Computed values

Bi3GaO6 [P21/c], (001) surface, 12.2 Å film by HISS+SOC -> calculated E_gap 3.02 eV
In3Sn5 [Pmmm], neutral Sn interstitial, 32-atom cell by HSE06 -> near-Fermi-level density of states (DOS, window half-width ≈ 0.4 eV) 0.451 states/eV per atom
C1 N3 Ti3 V1 [R3m, no. 160] by PBEsol+DMFT -> largest persistent d-electron local moment in the paramagnet 0.315 μB, max. d-shell μ_inst 1.825 μB
intermetallic ScRhCu4 [F-43m, no. 216], Lu-for-Sc substitution (Lu_Sc), 1 in 4 by r2SCAN -> unit cell dimension a 6.839 Å, average of the 16 shortest interatomic distances from the doping site 2.889 Å, lattice volume change on a per-atom basis 1.042 %